## corundum (Al2O3), Cu-on-Al substitution (Cu_Al), uncharged, 2 unpaired e⁻
r²SCAN results
distance from Cu to O (the 3 nearest O): 1.93 Å
stretching force constant between Cu and O (the 3 nearest O): 7.4 eV/Å²
distance from Cu to O (the 4th to 6th nearest O): 2.02 Å
stretching force constant between Cu and O (the 4th to 6th nearest O): 3.8 eV/Å²